Within PBEsol on HSE06 geometries, substitutional Au (AuC) in C (carbon) (Fd-3m) (charge +1, spin 1, about C3v symmetry, nucleus: C with 4 C at 1.49 to 1.57 Å, 2.6 Å from the atom with the most spin, mean of 6 alike) is found to have an isotropic ¹³C hyperfine coupling constant of -3.11 MHz, a b(¹³C) (where A∥ = a + 2b) of 0.95 MHz and a net spin within the atom's Voronoi cell of 0.019 electrons.

Substitutional Rh on the Si site (RhSi) in 4H-silicon carbide (4H polytype, charge -2, spin 3/2, on the hexagonal site of Si, about C3v symmetry, nucleus: C with 4 Si at 1.86 to 1.91 Å, 4.77 Å from the atom with the most spin, mean of 9 alike) was studied in r2SCAN on HSE06 geometries (remark: in a test radical the isotropic part was over 25% off the all-electron value), where its isotropic ¹³C hyperfine coupling constant equals 6.92 MHz and its b(¹³C) (where A∥ = a + 2b) equals 0.78 MHz.